crystal & space group & system & theory & remark & result \\
\hline
MgHfAg$_{4}$ & Cmmm & at a pressure of 3 GPa & SevenNet-l3i5 (machine-learned potential) & - & mean atomic volume 18.1 Å³ per atom \\
Ba$_{2}$SbBr & P4/mmm & - & MACE-MPA-0 (machine-learned potential) & - & c$_{44}$ 10.15 GPa; polycrystalline Poisson's ratio ν (Hill average) 0.246; longitudinal sound speed in the polycrystalline material 3.148 km/s; v$_{t}$ (polycrystal) 1.827 km/s; Θ$_{D}$ (elastic) 172.9 K \\
Ga$_{2}$S$_{2}$BrI & Pmm2 & - & rVV10 & without LO-TO splitting & ω$_{max}$(Γ) 306 cm-1 \\
CaRhZn & Imma & - & PET-OMAD-S (machine-learned potential) & without LO-TO splitting & ω$_{max}$(Γ) 244 cm-1 \\